Simulation summary

At the r2SCAN molecular dynamics level, the recoil ejection of Al from the surface of AlN (0001) bearing three F atoms for each four Al atoms of the top layer (out-of-plane outward kick to Al, surface bonds 3 Al-N and 2 Al-F, 1.69 Å below the highest atom, 1.00 nm² cell, T 0 K) (remark: not checked against measurements) shows an estimated kinetic energy remaining in the outward motion of Al once free of the surface, given a recoil of 18.23 eV of 1.71 eV and an estimated kinetic energy remaining in the outward motion of Al once free of the surface, given a recoil of 19.23 eV of 2.93 eV.